DFT results

SevenNet-l3i5 (machine-learned potential) predicts that Ca2N2Pt (space group I4/mmm) has a lowest zone-center optical phonon frequency (negative if imaginary) of 123.9 1/cm.